surface obtained by adding 14.2 Cl atoms per nm² to bare W(110), recoil ejection of Cl from the surface, single trajectory, topmost Cl bonded to 1 surface W atom and given 4.749 eV of kinetic energy along the outward normal, 0.85 nm² supercell, T = 0 K / r²SCAN molecular dynamics / instantaneous restoring force experienced by Cl at time 10.28 fs 2.22 eV/Å / instantaneous restoring force experienced by Cl at time 22.55 fs 2.28 eV/Å / instantaneous restoring force experienced by Cl at time 37.29 fs 1.64 eV/Å / instantaneous restoring force experienced by Cl at time 55.07 fs 0.94 eV/Å / instantaneous restoring force experienced by Cl at time 75.74 fs 0.50 eV/Å / instantaneous restoring force experienced by Cl at time 102.5 fs 0.20 eV/Å